{"formula": "Ta3H2", "sg": "Cccm", "xc": "r2SCAN+rVV10, from the optical spectrum", "plasma frequency of the Drude term [eV]": 5.09}
{"formula": "Ca4SbBr5", "sg": "Cmmm", "case": "temperature: 300, bands: hse06, carriers: holes, doping: 19", "xc": "perturbation theory (r2SCAN)", "ε_∞ used in AMSET": 4.0}
{"formula": "MgNa2GeTe4", "sg": "I-4", "xc": "r2SCAN+rVV10", "calculated bandgap [eV]": 1.18}
{"formula": "HfP2S6", "sg": "R3", "xc": "QSGW with the vertex", "fundamental gap from vertex-corrected quasiparticle self-consistent GW [eV]": 3.46, "E_g^dir (QSGW + vertex) [eV]": 3.50}
{"formula": "Pd12O6BrCl11", "sg": "C2", "xc": "DFT-r2SCAN", "cell volume per atom [Å^3/atom]": 20.1}
{"formula": "FeMn3As4", "sg": "P-3m1", "xc": "DFT-r2SCAN", "largest local moment [μB]": 3.78, "saturation magnetic polarisation J_s [T]": 1.19, "abs((N_↑ − N_↓)/(N_↑ + N_↓)) at E_F [%]": 39, "magnetic energy difference ΔE = E_other − E_FM (lowest-energy other order) [meV per magnetic atom]": 20}
{"formula": "TlMo3Te3", "sg": "P63/m", "xc": "r2SCAN+rVV10", "shear modulus [GPa]": 25, "Young's modulus E [GPa]": 63}
{"formula": "Zn6Se7", "sg": "C2/c", "xc": "DFT-HSE06", "calculated bandgap [eV]": 2.22}
{"formula": "ScC", "sg": "Immm", "xc": "DFT-PBEsol", "net magnetic moment μ [μ_B/atom]": 0.00}
{"formula": "Rh2PtCaO6", "sg": "Cmmm", "xc": "DFT-r2SCAN", "ρ_calc [g/cm3]": 7.71, "energy relative to competing phases [meV/atom]": -3, "E_coh per atom [eV atom⁻¹]": 4.96, "N(E_F) [per eV per atom]": 0.29}
{"formula": "Ta2CdO6", "sg": "Pmn21", "xc": "r2SCANh", "cell volume per atom [Å^3/atom]": 12.7}
{"formula": "Zn2K2As2Br", "sg": "I4/mmm", "xc": "DFT-r2SCAN", "cell volume per atom [Å^3/atom]": 25.4}
{"formula": "hexagonal GeSb2Te4", "sg": "R-3m", "xc": "r2SCAN+rVV10", "ρ_calc [g/cm3]": 6.31, "energy relative to competing phases [meV/atom]": 8, "E_coh per atom [eV atom⁻¹]": 2.89, "lab value": "density = 6.467 g/cm³ (stable, layered, calculated from lattice parameters)"}
{"formula": "Al2O3", "sg": "Pnnm", "xc": "DFT-HSE06", "calculated E_g (direct) [eV]": 6.10, "lab value": "Al2O3 (α, R-3c): band gap = 8.8 eV (direct)"}
{"formula": "Ag4Ni2Te2O9", "sg": "Cm", "xc": "r2SCAN+U", "ρ_calc [g/cm3]": 6.70, "energy relative to competing phases [meV/atom]": 44}
{"formula": "Tl2In10Sn3Te19", "sg": "C2", "case": "temperature: 300", "xc": "Boltzmann equation in PET-MAD, on a structure that the potential relaxed and DFT didn't", "κ_C/(κ_P + κ_C) at 300 K (phonon BTE, ML potential) [%]": 41.66, "4ph share of the total scattering rate of heat-carrying phonons at 300 K (phonon BTE with an ML potential) [%]": 13.7, "phonon mean-free-path at a normalised accumulated thermal conductivity of 0.5 at 300 K (Peierls–Boltzmann equation, ML interatomic potential) [nm]": 20.4, "a-axis lattice thermal conductivity at 300 K (BTE, machine-learned potential) [W/m·K]": 0.24, "phononic thermal conductivity κ_ph parallel to the crystallographic b axis at 300 K from the BTE with a machine learning potential (MLP) [W/m·K]": 0.17, "c-axis phonon thermal conductivity κ_ph at T = 300 K (Boltzmann transport equation, MLFF) [W/m·K]": 0.20}
{"formula": "GaInSe2", "sg": "R3m", "xc": "r2SCAN+rVV10 with independent particles and HSE06's gap, where absorption reaches 1 per μm", "absorption onset (α = 1 μm⁻¹) [eV]": 1.43}
{"formula": "Cs3B7O12", "sg": "R3m", "xc": "DFT-PBEsol", "net magnetic moment μ [μ_B/atom]": 0.00}
{"formula": "P2O5", "sg": "C2/c", "xc": "DFT-r2SCAN", "mean sound velocity (Debye average) [km/s]": 5.87, "longitudinal sound velocity along the fastest direction [km/s]": 11.69, "minimum sound velocity over all directions [km/s]": 4.16, "polycrystalline acoustic impedance [MRayl]": 33.8, "Cahill's glass limit of the phonon thermal conductivity at 300 K [W/m·K]": 1.66}
{"formula": "Ga2MgSiAs4", "sg": "I-42m", "xc": "DFT-r2SCAN", "lattice thermal conductivity κ_a at 300 K from r2SCAN BTE calculations [W/m·K]": 21.45, "κ_lat,b (300 K, BTE, r2SCAN) [W/m·K]": 21.45, "r2SCAN BTE lattice thermal conductivity along c at 300 K [W/m·K]": 20.71, "phonon mean free path at 50% cumulative lattice thermal conductivity at 300 K (BTE, r2SCAN) [nm]": 230.5, "direction-averaged phonon thermal conductivity of the isotopically pure crystal at 300 K from the Boltzmann transport equation with r2SCAN [W/m·K]": 21.46, "four-phonon contribution to the total scattering rate of heat-carrying phonons at 300 K (BTE, r2SCAN) [%]": 9.0}
{"formula": "GaP", "sg": "P63mc", "case": "bands: hse06, direction: fastest, kelvin: 300, field: 100, length: 50", "xc": "ensemble Monte Carlo (on r2SCAN's valleys corrected by HSE06)", "remark": "with couplings borrowed from higher states", "maximum electron drift velocity [10⁷ cm/s]": 1.07, "applied field needed to bring electrons to 90% of their highest drift velocity [kV/cm]": 59, "(v_peak − v_d(2E_peak))/v_peak for electrons [%]": 11, "electron drift velocity v_d at E = 100 kV/cm [10⁷ cm/s]": 1.06, "average electron energy at 100 kV/cm [eV]": 0.157, "electron ⟨v⟩ over the first 50 nm travelled at F = 100 kV/cm [10⁷ cm/s]": 1.16}
{"formula": "CoVZr2", "sg": "Pnma", "xc": "DFT-r2SCAN", "cell volume per atom [Å^3/atom]": 17.7}
{"formula": "MgMnO3", "sg": "R-3", "case": "temperature: 300", "xc": "r2SCAN+U", "r2SCAN+U BTE 4ph share of heat-carrying phonon scattering at T = 300 K [%]": 4.0, "r2SCAN+U BTE phonon MFP at 50% thermal conductivity accumulation at 300 K [nm]": 59.6}
{"formula": "NaKSb2Se4", "sg": "P2/c", "xc": "r2SCAN+rVV10", "formation energy from the elements [eV atom⁻¹]": -0.78}